DFT results

Q: What does ωB97X-D3(BJ) give for gaseous BeF⁻ (singlet, anion of: beryllium monofluoride)?
A: The zero-point vibrational energy (ZPVE) is 0.064 eV and the vibrational wavenumber in the harmonic approximation is 1026 1/cm.

Q: What does ωB97X-D3(BJ) give for gaseous ZnH(OSiMe3) (name: hydrido(trimethylsiloxo)zinc)?
A: The zero-point vibrational energy (ZPVE) is 3.325 eV.

Task: estimate the ωB97X-D3(BJ) result for gaseous ZrFCl2 (name: dichlorofluorozirconium).
Answer: zero-point vibrational energy (ZPVE) 0.110 eV

Task: estimate the ωB97X-D3(BJ) result for gaseous Pt(CO)2(PF3)⁺ (doublet, cation of: dicarbonyl(trifluorophosphine)platinum).
Answer: zero-point vibrational energy (ZPVE) 0.738 eV

Q: What does ωB97X-D3(BJ) give for gaseous NHiPr⁻ (singlet, anion of: isopropylaminyl radical)?
A: The zero-point vibrational energy (ZPVE) is 2.854 eV.

Q: What does ωB97X-D3(BJ) give for gaseous Ga(CF3) (name: (trifluoromethyl)gallium)?
A: The zero-point vibrational energy (ZPVE) is 0.339 eV, the lowest harmonic frequency is 106 1/cm and the highest harmonic vibrational frequency is 1192 1/cm.

Task: estimate the ωB97X-D3(BJ) result for gaseous TaOCl2⁻ (singlet, anion of: dichlorooxotantalum).
Answer: zero-point vibrational energy (ZPVE) 0.129 eV

Q: What does ωB97X-D3(BJ) give for gaseous BMeEt⁻ (singlet, anion of: ethyl(methyl)boron)?
A: The zero-point vibrational energy (ZPVE) is 2.757 eV.

Task: estimate the ωB97X-D3(BJ) result for gaseous ZnEt(NHMe) (name: ethyl(methylamido)zinc).
Answer: zero-point vibrational energy (ZPVE) 3.219 eV

Q: What does ωB97X-D3(BJ) give for gaseous TaF4(NH2)⁻ (doublet, anion of: amidotetrafluorotantalum)?
A: The zero-point vibrational energy (ZPVE) is 0.884 eV, the lowest harmonic frequency is 23 1/cm and the highest harmonic vibrational frequency is 3623 1/cm.

Task: estimate the ωB97X-D3(BJ) result for gaseous SeO2F2⁻ (doublet, anion of: difluorodioxoselenium).
Answer: zero-point vibrational energy (ZPVE) 0.258 eV, lowest harmonic frequency 140 1/cm and highest harmonic vibrational frequency 975 1/cm

Q: What does ωB97X-D3(BJ) give for gaseous GeFI2⁺ (singlet, cation of: fluorodiiodogermyl radical)?
A: The zero-point vibrational energy (ZPVE) is 0.111 eV.